Computed values

Crystal  System  Theory  Remark  ⁷¹Ga NMR quadrupolar coupling parameter C_Q [MHz]
amorphous InGaZnO4 of low density (5.53 g/cm³)  Ga atom (bonded to 4 O; 3.95 Å from the defect) at an O vacancy holding two H (charge +2; as one H on metal and a hydroxyl; the missing O was bonded to 2 In and 1 Zn; nearest metals In at 2.1 Å, In at 2.1 Å, Zn at 2.6 Å, Zn at 3.6 Å and Zn at 3.6 Å)  HSE06 on r2SCAN geometries  such values missed their lab check; a learned potential made the glass  -25.7